| Crystal | Symmetry | System | Method | Result |
|---|---|---|---|---|
| TiSi5C6 | P3m1 | B-for-C substitution (B_C) (site 1 of 6), 16.7% B-doped | GGA-PBE | unit-cell edge length a 3.128 Å; unit-cell parameter c 15.99 Å; ⟨dNN⟩ (dopant site, 4-fold coordination) 2.110 Å; atomic volume change ΔΩ/Ω0 2.578 % |
| AuCuSnBi | P3m1 | (11-20) surface, 8.9 Å film | PET-OMat-S (machine-learned potential) | surface energy γ 0.53 J/m^2 |
| SrCuP | P63/mmc | neutral P vacancy defect (Vac_P), 24-atom supercell, referenced to the pure elements | GGA-PBEsol | ΔEf 3.67 eV |
| CaCd2As2 | P-3m1 | (11-20) slab, thickness t = 4.5 Å | PBE0@PBE | calculated band gap 2.25 eV |